First-principles data

crystal & symmetry & case & theory & result \\
\hline
LaPtPdIn2 & P4/nmm & +0.75% shear strain between [110] and [001] & DFT (PBEsol) & average nearest-neighbor distance 2.791 Å; minimum distance from Pt to its nearest neighbors 2.664 Å; first-shell Pt bond distance (max.) 2.799 Å \\
Cs$_2$ScSe$_4$Y & P$\bar{3}$m1 & using the Cs$_2$YScS$_4$ cell parameters & HSE06 hybrid DFT & average nearest-neighbor distance 2.907 Å; avg. NN distance at the Se site (3 neighbors) 2.750 Å \\
As$_4$Ga$_2$MgSr$_2$ & C2/m & [100]–[010] shear strain: +1.5% & r2SCAN meta-GGA & average nearest-neighbor distance 2.643 Å; minimum distance from Mg to its nearest neighbors 2.752 Å; first-shell Mg bond distance (max.) 3.340 Å \\
C26H10N4Se4 & P-1 & on the lattice of C26H10N4S4 & r²SCAN+D3(BJ) & average nearest-neighbor distance 1.252 Å; avg. NN distance at the Se site (2 neighbors) 1.875 Å \\
ZrGeO$_4$ (zirconium orthogermanate) & P4/nbm & +2% equibiaxial strain in (001), other strain components zero & HSE06 hybrid DFT & average nearest-neighbor distance 1.864 Å; minimum distance from Zr to its nearest neighbors 2.236 Å; first-shell Zr bond distance (max.) 2.236 Å \\
C$_7$H$_8$Te & P2$_1$ & using the C$_7$H$_8$Se cell parameters & r²SCAN+D3(BJ) & average nearest-neighbor distance 1.177 Å; mean radius of the first coordination shell around the tellurium site 1.670 Å \\
AsAuC$_2$Ti$_4$ & P$\bar{6}$m2 & using the Ti$_4$AuAsN$_2$ cell parameters & r2SCAN meta-GGA & average nearest-neighbor distance 2.266 Å; avg. NN distance at the C site (6 neighbors) 2.128 Å \\
NiPtTe$_{10}$ & C2/m & +2% equibiaxial strain in (001), other strain components zero & r2SCAN meta-GGA & average nearest-neighbor distance 2.728 Å; minimum distance from Ni to its nearest neighbors 2.603 Å; first-shell Ni bond distance (max.) 2.676 Å \\